Relaxed structures from a DFT study of V on Al's site at the threading edge (a-type) dislocation in AlN (P63mc)

They can include metastable forms and reference structures, such as a clean host or a free molecule. Learned potentials proposed many of the starting structures, and made any amorphous part.

The defect in the dipole's cell (Al339N340V, charge -1, net moment 3 μB), relaxed in r2SCAN:
680
Lattice="26.4386 0 -0.0002 1.6211 26.9622 -0.0001 0 0 9.9566" pbc="T T T"
Al 20.295 21.907 0.019
Al 24.01 21.869 0.007
N 8.98 9.059 1.825
N 22.187 16.239 1.839
N 20.852 19.066 1.797
N 23.521 19.059 1.8
N 18.919 0.207 1.9
N 22.189 0.181 1.899
N 25.491 0.277 1.899
N 2.374 0.429 1.898
N 15.615 0.355 1.901
N 12.294 0.544 1.902
N 5.698 0.592 1.9
N 8.996 0.653 1.902
N 20.569 2.834 1.896
N 23.809 2.848 1.897
N 0.645 2.947 1.898
N 17.324 2.905 1.899
N 3.961 3.108 1.9
N 14.031 3.064 1.901
N 7.324 3.304 1.903
N 10.678 3.281 1.904
N 19.007 5.523 1.894
N 22.189 5.489 1.892
N 25.38 5.534 1.894
N 15.802 5.635 1.9
N 2.169 5.659 1.899
N 12.527 5.842 1.908
N 5.465 5.873 1.908
N 8.981 6.246 1.934
N 20.658 8.191 1.884
N 23.724 8.193 1.884
N 17.612 8.283 1.885
N 26.777 8.29 1.884
N 3.335 8.478 1.882
N 14.623 8.46 1.883
N 11.749 8.735 1.861
N 6.205 8.763 1.858
N 22.19 10.886 1.873
N 19.207 10.953 1.875
N 25.175 10.952 1.874
N 1.681 11.14 1.878
N 16.266 11.136 1.879
N 4.585 11.386 1.874
N 13.365 11.371 1.875
N 7.483 11.625 1.861
N 10.475 11.618 1.861
N 20.713 13.608 1.861
N 23.665 13.604 1.86
N 17.799 13.807 1.873
N 26.582 13.801 1.871
N 3.052 14.04 1.876
N 14.892 14.038 1.878
N 5.982 14.245 1.873
N 11.969 14.241 1.874
N 8.977 14.313 1.872
N 25.065 16.439 1.857
N 19.311 16.454 1.861
N 1.517 16.701 1.874
N 16.421 16.711 1.876
N 4.463 16.89 1.878
N 13.481 16.894 1.879
N 7.464 16.987 1.879
N 10.485 16.989 1.879
N 26.324 19.35 1.871
N 18.045 19.37 1.875
N 2.85 19.521 1.879
N 15.084 19.54 1.881
N 5.895 19.634 1.883
N 12.049 19.645 1.884
N 8.974 19.677 1.884
N 20.197 21.917 1.867
N 24.148 21.898 1.862
N 16.984 22.094 1.897
N 27.369 22.056 1.894
N 4.17 22.214 1.891
N 13.764 22.249 1.893
N 7.379 22.307 1.891
N 10.57 22.321 1.892
N 22.17 24.457 1.902
N 18.818 24.617 1.906
N 25.524 24.575 1.904
N 2.412 24.727 1.896
N 15.503 24.798 1.899
N 5.711 24.879 1.896
N 12.228 24.932 1.898
N 8.976 24.96 1.897
V 22.182 20.745 2.19
Al 22.184 18.002 2.432
Al 25.767 21.096 2.449
Al 18.936 2.01 2.476
Al 22.188 1.982 2.476
Al 25.463 2.069 2.477
Al 2.331 2.22 2.478
Al 15.651 2.152 2.478
Al 12.327 2.349 2.478
Al 5.669 2.396 2.478
Al 8.998 2.468 2.478
Al 20.59 4.629 2.478
Al 23.792 4.643 2.478
Al 0.58 4.738 2.48
Al 17.383 4.701 2.479
Al 3.854 4.896 2.482
Al 14.13 4.857 2.482
Al 7.223 5.1 2.499
Al 10.79 5.071 2.506
Al 19.105 7.318 2.482
Al 22.191 7.284 2.48
Al 25.281 7.329 2.481
Al 1.908 7.449 2.484
Al 16.05 7.429 2.485
Al 4.901 7.637 2.486
Al 13.06 7.612 2.487
Al 7.717 7.94 2.495
Al 10.227 7.917 2.492
Al 20.681 9.983 2.478
Al 23.7 9.984 2.478
Al 17.684 10.079 2.48
Al 26.702 10.086 2.48
Al 3.214 10.276 2.479
Al 14.737 10.262 2.48
Al 6.113 10.537 2.477
Al 11.838 10.516 2.477
Al 8.977 10.759 2.475
Al 19.208 12.74 2.474
Al 22.188 12.668 2.471
Al 25.171 12.738 2.474
Al 1.664 12.938 2.476
Al 16.281 12.935 2.477
Al 4.575 13.175 2.477
Al 13.372 13.164 2.478
Al 7.494 13.377 2.48
Al 10.458 13.372 2.48
Al 20.701 15.381 2.464
Al 23.671 15.376 2.463
Al 17.802 15.602 2.472
Al 26.576 15.594 2.47
Al 3.041 15.836 2.476
Al 14.901 15.836 2.477
Al 5.985 16.021 2.479
Al 11.962 16.019 2.48
Al 8.975 16.085 2.48
Al 19.398 18.248 2.458
Al 24.972 18.23 2.454
Al 1.412 18.498 2.472
Al 16.52 18.511 2.475
Al 4.398 18.676 2.476
Al 13.542 18.682 2.478
Al 7.444 18.77 2.478
Al 10.504 18.772 2.478
Al 18.578 21.121 2.456
Al 2.591 21.295 2.467
Al 15.334 21.317 2.469
Al 5.796 21.417 2.472
Al 12.148 21.429 2.474
Al 8.976 21.463 2.474
Al 20.459 23.645 2.465
Al 23.878 23.622 2.462
Al 27.221 23.836 2.466
Al 17.123 23.88 2.469
Al 4.092 23.998 2.472
Al 13.838 24.038 2.473
Al 7.358 24.097 2.474
Al 10.595 24.112 2.475
Al 22.171 26.276 2.468
Al 18.863 26.407 2.476
Al 25.478 26.36 2.475
Al 2.362 26.515 2.474
Al 15.544 26.595 2.474
Al 5.685 26.673 2.474
Al 12.248 26.733 2.475
Al 8.977 26.76 2.475
N 7.687 7.846 4.347
N 10.26 7.83 4.347
N 8.976 10.729 4.333
N 20.688 15.344 4.339
N 23.683 15.339 4.338
N 22.183 17.921 4.296
N 19.413 18.228 4.344
N 24.961 18.205 4.339
N 18.933 2.033 4.388
N 22.191 2.006 4.387
N 25.465 2.093 4.387
N 2.333 2.249 4.388
N 15.648 2.175 4.39
N 5.673 2.424 4.393
N 12.319 2.377 4.394
N 8.997 2.492 4.394
N 20.591 4.643 4.382
N 17.385 4.715 4.385
N 23.792 4.658 4.382
N 0.577 4.755 4.384
N 3.849 4.917 4.389
N 14.133 4.875 4.39
N 7.235 5.129 4.397
N 10.767 5.107 4.397
N 19.109 7.315 4.374
N 22.191 7.284 4.373
N 25.277 7.328 4.373
N 1.894 7.441 4.372
N 16.064 7.418 4.373
N 4.869 7.611 4.366
N 13.091 7.586 4.368
N 20.678 9.97 4.366
N 23.703 9.973 4.366
N 17.677 10.062 4.368
N 26.708 10.069 4.367
N 14.732 10.24 4.369
N 3.22 10.255 4.368
N 6.117 10.507 4.357
N 11.833 10.486 4.359
N 22.188 12.647 4.355
N 19.194 12.716 4.359
N 25.185 12.715 4.358
N 1.679 12.916 4.365
N 16.266 12.913 4.367
N 13.357 13.14 4.366
N 4.59 13.152 4.365
N 7.501 13.357 4.356
N 10.449 13.351 4.357
N 17.794 15.582 4.36
N 26.585 15.573 4.358
N 3.051 15.816 4.366
N 14.891 15.815 4.368
N 5.993 16.006 4.366
N 11.954 16.003 4.367
N 8.975 16.073 4.365
N 1.404 18.48 4.365
N 16.529 18.492 4.368
N 4.396 18.669 4.372
N 13.545 18.673 4.374
N 7.444 18.767 4.373
N 10.505 18.768 4.374
N 18.618 21.118 4.403
N 25.727 21.092 4.4
N 2.577 21.305 4.386
N 15.349 21.324 4.387
N 5.793 21.428 4.382
N 12.153 21.438 4.383
N 8.977 21.472 4.381
N 20.482 23.682 4.395
N 23.851 23.663 4.393
N 17.122 23.903 4.388
N 27.22 23.862 4.385
N 4.094 24.023 4.385
N 7.36 24.117 4.385
N 10.595 24.13 4.385
N 13.836 24.058 4.386
N 22.17 26.312 4.389
N 18.863 26.427 4.393
N 25.476 26.381 4.392
N 2.366 26.545 4.388
N 15.538 26.621 4.391
N 5.689 26.702 4.388
N 8.979 26.784 4.389
N 12.244 26.757 4.389
N 22.174 20.74 4.658
Al 12.54 5.847 4.943
Al 5.448 5.88 4.942
Al 8.977 6.301 4.865
Al 8.979 9 4.945
Al 22.187 16.221 4.94
Al 18.919 0.224 4.963
Al 22.189 0.199 4.963
Al 25.486 0.293 4.964
Al 15.618 0.368 4.964
Al 2.372 0.454 4.964
Al 5.698 0.615 4.963
Al 12.295 0.563 4.963
Al 8.996 0.671 4.962
Al 20.57 2.848 4.964
Al 17.325 2.921 4.964
Al 23.809 2.865 4.964
Al 0.642 2.968 4.963
Al 3.958 3.132 4.962
Al 14.033 3.083 4.962
Al 7.323 3.328 4.956
Al 10.678 3.306 4.955
Al 19.012 5.53 4.963
Al 22.189 5.498 4.964
Al 25.376 5.545 4.962
Al 15.814 5.642 4.96
Al 2.156 5.669 4.959
Al 20.659 8.189 4.966
Al 23.723 8.192 4.965
Al 17.616 8.276 4.967
Al 26.773 8.286 4.966
Al 14.631 8.445 4.968
Al 3.326 8.464 4.967
Al 6.208 8.727 4.959
Al 11.746 8.7 4.959
Al 19.202 10.943 4.966
Al 22.19 10.879 4.965
Al 25.18 10.943 4.966
Al 1.688 11.126 4.966
Al 16.259 11.12 4.967
Al 13.355 11.349 4.966
Al 4.595 11.364 4.966
Al 7.492 11.598 4.965
Al 10.464 11.59 4.965
Al 20.708 13.596 4.961
Al 23.669 13.593 4.961
Al 17.792 13.795 4.963
Al 26.589 13.79 4.962
Al 3.063 14.023 4.965
Al 14.882 14.019 4.966
Al 5.992 14.227 4.967
Al 11.958 14.222 4.968
Al 8.977 14.299 4.967
Al 25.05 16.434 4.953
Al 19.327 16.45 4.954
Al 1.513 16.686 4.964
Al 16.425 16.695 4.966
Al 4.463 16.877 4.969
Al 13.48 16.88 4.97
Al 7.464 16.979 4.969
Al 10.484 16.98 4.97
Al 20.943 19.07 4.974
Al 23.438 19.05 4.97
Al 18.101 19.347 4.967
Al 26.267 19.327 4.964
Al 2.823 19.513 4.97
Al 15.111 19.529 4.972
Al 5.886 19.633 4.97
Al 12.058 19.642 4.971
Al 8.974 19.678 4.97
Al 20.413 21.875 5.002
Al 23.921 21.856 4.993
Al 17.032 22.102 4.968
Al 27.32 22.067 4.966
Al 4.154 22.227 4.966
Al 7.375 22.32 4.967
Al 10.575 22.331 4.967
Al 13.78 22.258 4.967
Al 22.17 24.485 4.958
Al 18.838 24.606 4.963
Al 25.502 24.564 4.962
Al 2.402 24.746 4.964
Al 15.512 24.812 4.964
Al 5.708 24.9 4.965
Al 12.231 24.948 4.965
Al 8.977 24.977 4.965
N 11.749 8.735 6.839
N 6.204 8.764 6.837
N 8.98 9.059 6.803
N 7.483 11.626 6.839
N 10.476 11.618 6.84
N 20.714 13.607 6.839
N 23.664 13.602 6.838
N 26.579 13.805 6.85
N 22.188 16.227 6.8
N 25.053 16.448 6.833
N 19.325 16.465 6.836
N 20.895 19.12 6.836
N 23.487 19.104 6.828
N 26.309 19.347 6.841
N 18.061 19.369 6.845
N 18.92 0.205 6.878
N 22.189 0.179 6.877
N 15.619 0.347 6.879
N 25.487 0.269 6.877
N 2.372 0.427 6.877
N 12.296 0.542 6.88
N 5.698 0.591 6.879
N 8.996 0.652 6.881
N 20.569 2.832 6.875
N 23.809 2.846 6.875
N 0.643 2.945 6.876
N 17.324 2.904 6.877
N 3.96 3.107 6.878
N 14.032 3.062 6.879
N 7.324 3.304 6.882
N 10.679 3.281 6.882
N 19.007 5.522 6.873
N 22.189 5.489 6.871
N 25.38 5.534 6.872
N 15.803 5.634 6.878
N 2.168 5.658 6.878
N 12.527 5.841 6.886
N 5.464 5.872 6.886
N 8.981 6.246 6.912
N 20.658 8.191 6.862
N 23.724 8.192 6.862
N 17.612 8.283 6.863
N 26.777 8.29 6.863
N 3.334 8.478 6.86
N 14.623 8.461 6.862
N 22.19 10.885 6.851
N 19.207 10.953 6.853
N 25.175 10.952 6.852
N 1.681 11.141 6.856
N 16.267 11.137 6.858
N 4.584 11.386 6.852
N 13.365 11.372 6.853
N 17.802 13.812 6.852
N 3.051 14.042 6.854
N 14.894 14.04 6.856
N 5.981 14.245 6.852
N 11.97 14.242 6.852
N 8.977 14.313 6.851
N 1.512 16.703 6.853
N 16.427 16.713 6.855
N 4.46 16.89 6.856
N 13.484 16.895 6.857
N 7.463 16.988 6.857
N 10.486 16.989 6.857
N 2.842 19.521 6.857
N 15.093 19.539 6.86
N 5.893 19.634 6.861
N 12.052 19.645 6.862
N 8.974 19.677 6.863
N 23.972 21.84 6.894
N 20.363 21.862 6.898
N 17.012 22.091 6.874
N 27.341 22.053 6.87
N 4.163 22.213 6.87
N 13.771 22.247 6.872
N 7.377 22.307 6.87
N 10.572 22.32 6.87
N 22.17 24.466 6.878
N 25.508 24.547 6.877
N 18.833 24.593 6.879
N 2.407 24.722 6.875
N 15.508 24.793 6.877
N 5.71 24.878 6.874
N 12.23 24.931 6.876
N 8.977 24.959 6.875
Al 22.204 20.65 7.276
Al 22.188 12.666 7.449
Al 20.703 15.375 7.442
Al 23.67 15.37 7.442
Al 17.81 15.609 7.449
Al 26.569 15.599 7.448
Al 22.186 17.958 7.414
Al 24.964 18.234 7.433
Al 19.411 18.256 7.434
Al 18.611 21.111 7.419
Al 25.739 21.083 7.418
Al 2.58 21.294 7.443
Al 15.345 21.317 7.445
Al 23.855 23.632 7.444
Al 20.478 23.652 7.443
Al 27.216 23.832 7.448
Al 17.128 23.876 7.449
Al 25.473 26.347 7.45
Al 18.868 26.396 7.45
Al 18.935 2.009 7.455
Al 22.189 1.981 7.454
Al 15.653 2.148 7.455
Al 25.461 2.064 7.455
Al 2.33 2.219 7.456
Al 12.327 2.348 7.456
Al 5.669 2.395 7.456
Al 8.998 2.467 7.456
Al 20.59 4.628 7.457
Al 23.792 4.641 7.457
Al 0.579 4.736 7.458
Al 17.382 4.7 7.458
Al 3.854 4.895 7.46
Al 14.131 4.855 7.461
Al 7.223 5.099 7.478
Al 10.79 5.071 7.484
Al 19.105 7.318 7.46
Al 22.191 7.283 7.458
Al 25.282 7.329 7.459
Al 1.908 7.449 7.463
Al 16.05 7.429 7.463
Al 4.901 7.637 7.465
Al 13.06 7.612 7.465
Al 7.717 7.94 7.474
Al 10.227 7.917 7.471
Al 20.681 9.982 7.456
Al 23.7 9.984 7.456
Al 17.684 10.079 7.458
Al 26.702 10.085 7.458
Al 3.214 10.277 7.458
Al 14.738 10.263 7.458
Al 6.112 10.538 7.455
Al 11.838 10.516 7.455
Al 8.977 10.759 7.454
Al 19.208 12.739 7.453
Al 25.171 12.737 7.452
Al 1.663 12.94 7.454
Al 16.283 12.938 7.455
Al 4.574 13.175 7.455
Al 13.373 13.165 7.456
Al 7.494 13.378 7.458
Al 10.458 13.372 7.459
Al 3.037 15.837 7.454
Al 14.905 15.838 7.455
Al 5.984 16.022 7.458
Al 11.963 16.019 7.458
Al 8.975 16.085 7.458
Al 1.403 18.499 7.451
Al 16.531 18.513 7.453
Al 4.394 18.677 7.454
Al 13.547 18.683 7.456
Al 7.443 18.77 7.456
Al 10.506 18.772 7.456
Al 5.793 21.417 7.45
Al 12.151 21.429 7.451
Al 8.976 21.463 7.452
Al 4.09 23.997 7.45
Al 13.84 24.037 7.451
Al 7.358 24.096 7.452
Al 10.596 24.111 7.453
Al 22.171 26.28 7.451
Al 2.361 26.511 7.453
Al 15.546 26.592 7.453
Al 5.684 26.671 7.453
Al 12.248 26.732 7.453
Al 8.977 26.759 7.453
N 1.894 7.441 9.35
N 4.869 7.611 9.344
N 13.09 7.586 9.346
N 7.687 7.846 9.325
N 10.26 7.83 9.325
N 20.678 9.969 9.344
N 23.703 9.972 9.344
N 17.677 10.061 9.346
N 26.709 10.069 9.345
N 14.731 10.24 9.347
N 3.22 10.255 9.346
N 6.117 10.507 9.336
N 11.833 10.486 9.338
N 8.976 10.729 9.312
N 22.188 12.645 9.334
N 19.193 12.714 9.337
N 25.186 12.713 9.336
N 1.68 12.915 9.343
N 16.265 12.912 9.344
N 13.357 13.14 9.345
N 4.59 13.152 9.343
N 7.501 13.357 9.334
N 10.449 13.351 9.335
N 20.687 15.339 9.319
N 23.684 15.334 9.318
N 17.792 15.579 9.336
N 26.586 15.57 9.334
N 3.052 15.815 9.344
N 14.89 15.815 9.346
N 5.993 16.006 9.344
N 11.953 16.003 9.345
N 8.975 16.073 9.344
N 22.185 17.888 9.26
N 19.395 18.215 9.306
N 24.977 18.193 9.303
N 1.406 18.48 9.344
N 16.527 18.492 9.347
N 4.397 18.669 9.35
N 25.753 21.087 9.349
N 18.933 2.033 9.366
N 22.191 2.005 9.365
N 25.465 2.093 9.364
N 2.333 2.25 9.366
N 15.647 2.176 9.367
N 5.673 2.424 9.371
N 12.319 2.377 9.372
N 8.997 2.492 9.372
N 20.591 4.642 9.36
N 17.385 4.715 9.363
N 23.792 4.657 9.36
N 0.577 4.755 9.362
N 3.85 4.917 9.367
N 14.132 4.875 9.368
N 7.235 5.129 9.375
N 10.767 5.107 9.375
N 19.109 7.315 9.352
N 22.191 7.284 9.351
N 25.278 7.328 9.351
N 16.063 7.418 9.351
N 13.543 18.673 9.351
N 7.444 18.767 9.351
N 10.504 18.768 9.352
N 22.22 20.699 9.438
N 18.592 21.113 9.352
N 2.582 21.305 9.36
N 15.343 21.324 9.362
N 5.794 21.428 9.359
N 12.151 21.438 9.36
N 8.977 21.472 9.359
N 20.471 23.696 9.364
N 23.858 23.673 9.363
N 17.121 23.904 9.368
N 27.221 23.863 9.365
N 4.095 24.024 9.363
N 7.36 24.118 9.363
N 10.595 24.13 9.363
N 13.835 24.059 9.364
N 22.17 26.309 9.37
N 18.86 26.431 9.367
N 25.478 26.382 9.365
N 2.366 26.546 9.365
N 15.537 26.622 9.368
N 5.689 26.702 9.366
N 8.979 26.784 9.367
N 12.244 26.757 9.367
Al 8.977 6.301 9.843
Al 18.918 0.224 9.942
Al 22.19 0.198 9.942
Al 25.487 0.295 9.942
Al 15.617 0.371 9.942
Al 2.372 0.455 9.942
Al 5.699 0.615 9.941
Al 12.295 0.564 9.941
Al 8.996 0.671 9.94
Al 20.57 2.848 9.942
Al 17.325 2.921 9.942
Al 23.809 2.865 9.942
Al 0.642 2.968 9.941
Al 3.958 3.132 9.94
Al 14.033 3.084 9.94
Al 7.323 3.328 9.934
Al 10.678 3.306 9.934
Al 19.012 5.53 9.941
Al 22.189 5.498 9.942
Al 25.376 5.545 9.941
Al 15.814 5.642 9.938
Al 2.156 5.669 9.937
Al 12.54 5.847 9.921
Al 5.448 5.88 9.92
Al 20.659 8.189 9.944
Al 23.723 8.192 9.944
Al 17.616 8.276 9.945
Al 26.773 8.285 9.944
Al 14.631 8.445 9.946
Al 3.327 8.463 9.945
Al 6.208 8.727 9.937
Al 11.746 8.7 9.937
Al 8.979 9 9.924
Al 19.201 10.941 9.945
Al 22.19 10.878 9.944
Al 25.181 10.942 9.944
Al 1.688 11.125 9.944
Al 16.259 11.119 9.945
Al 13.355 11.349 9.944
Al 4.595 11.364 9.944
Al 7.492 11.598 9.943
Al 10.464 11.59 9.943
Al 20.706 13.592 9.941
Al 23.67 13.588 9.941
Al 17.791 13.793 9.941
Al 26.59 13.788 9.94
Al 3.063 14.022 9.943
Al 14.881 14.019 9.944
Al 5.992 14.227 9.946
Al 11.957 14.222 9.946
Al 8.977 14.299 9.945
Al 22.187 16.207 9.938
Al 19.323 16.444 9.936
Al 25.053 16.429 9.935
Al 1.513 16.686 9.942
Al 16.425 16.694 9.944
Al 4.463 16.877 9.947
Al 13.48 16.88 9.948
Al 7.464 16.979 9.947
Al 10.484 16.98 9.948
Al 20.934 19.026 9.93
Al 23.447 19.018 9.93
Al 26.269 19.325 9.948
Al 2.825 19.514 9.948
Al 15.109 19.529 9.95
Al 5.887 19.633 9.948
Al 12.057 19.642 9.949
Al 8.974 19.678 9.948
Al 17.017 22.102 9.947
Al 27.331 22.066 9.945
Al 4.156 22.228 9.944
Al 7.376 22.32 9.945
Al 10.574 22.331 9.945
Al 13.777 22.258 9.945
Al 22.17 24.478 9.945
Al 25.506 24.573 9.95
Al 2.404 24.748 9.944
Al 15.509 24.814 9.944
Al 5.709 24.9 9.943
Al 12.23 24.948 9.943
Al 8.977 24.977 9.943
Al 18.099 19.344 9.951
Al 18.83 24.619 9.951
